| Formula | Case | Method | Remark | Result |
|---|---|---|---|---|
| fully NH-covered TiN(111), with NH on the N sites that continue the bulk lattice | surface N atom (bonded to 3 Ti, and to Mo of the adsorbate; 0.1 Å above the adsorbate-free surface's top heavy atom) beside the adsorbed product of the step N-H* + MoO2Cl2 → N-MoO2Cl* + HCl, surface coverage 1.08 nm⁻² | PBEsol ΔSCF on r²SCAN+rVV10 geometries | its lab check passed, but had no case like this; an idealized termination; the product may have lower forms | N 1s core-level binding energy (CLBE, Fermi-level reference, aligned to one measured peak) 396.97 eV; N 1s BE shift from the substrate signal -0.47 eV |
| gas-phase reaction Pt(acac)2 → Pt(acac)(CH3) + CH3C(O)CHCO | acac: acetylacetonate | RPBE//PBE0-D3(BJ) | not checked against measurements | ΔHr(T = 298 K) 226.2 kJ/mol |